crystal  system  theory  remark  energy of the transition state less that on the clean surface, both relative to the gas [eV]
reaction Ir(MeCp)(chd)* + O* → Ir(cyclo[C(CH2)CHCHCHCH])(chd)* + OH* on Ir(111) precovered with 5.0 O per nm²  1.61 nm² cell, chd: 1,3-cyclohexadiene  rev-vdW-DF2  this method missed its lab check on clean surfaces' barriers; the clean surface's cell may differ in width  0.38
the reaction CNC(CH2)NC* → CH2CNC* + CN* on Ru(0001) precovered with 3.9 CN per nm²  1.02 nm² cell  rev-vdW-DF2  this method missed its lab check on clean surfaces' barriers  0.65
reaction Ni(CH2CHCH2)(Cp)* → Ni(CH2CHCH2)* + (Cp)* on Ni/Si-terminated NiSi(111) precovered with 2.6 Si per nm²  1.16 nm² surface supercell  RPBE//rev-vdW-DF2  the clean surface was searched harder than the layer; DFT didn't follow the whole path; the clean surface's value is doubtful; it binds differently on the clean surface  0.67
Rh(CH2CHCH2)3* dissociation to Rh(CH2CHCH2)2(CH2CHCH)* + H* on O/Rh(111) with 5.1 O atoms/nm²  1.57 nm² surface supercell  RPBE//rev-vdW-DF2  -  0.24
reaction Cu(acac)2* → Cu(acac)* + acac* on Al-terminated θ-CuAl2(001) precovered with 2.7 CH3CH(CH2)CH3 per nm²  1.83 nm² cell, acac: acetylacetonate  optB88-vdW//rev-vdW-DF2  the same calculation in rev-vdW-DF2 missed its lab check on clean surfaces' barriers; the surface itself rearranges; the layer rearranges into a higher form than its reference, and a lower one may exist; the search may have missed a lower arrangement of the layer; the clean surface's value is doubtful  -0.07
dissociation of SiI4* into SiI3* and I* on the Si-terminated (112) surface of tetragonal MoSi2 precovered with 7.3 Si/nm²  1.24 nm² surface supercell  optB88-vdW//rev-vdW-DF2  the same calculation in rev-vdW-DF2 missed its lab check on clean surfaces' barriers; the search may have missed a lower arrangement of the layer; the clean surface was searched harder than the layer; it binds differently on the clean surface; the clean surface's value is doubtful  0.89
the reaction C6H6* → cyclo[CCHCHCHCHCH]* + H* on Si-terminated C54-TiSi2(111) precovered with 18.4 Si per nm²  1.36 nm² cell  rev-vdW-DF2  this method missed its lab check on clean surfaces' barriers; the surface itself rearranges; the layer rearranges into a lower form than its reference; the layer is metastable; only an estimate, as no saddle converged; it binds differently on the clean surface  -0.67
reaction Ru(cyclo[C(CHCH3)CHCHCHCH])* → Ru* + cyclo[C(CHCH3)CHCHCHCH]* on Al-terminated RuAl(100) precovered with 7.4 Al per nm²  1.07 nm² surface supercell  RPBE//rev-vdW-DF2  a lower path, on which other bonds change too, may exist; only an estimate, as no saddle converged; the clean surface's value is doubtful  -0.34